Sn3CuO4 (P4mm, no. 99) | r²SCAN+D3(BJ) | calculated E_gap 0.00 eV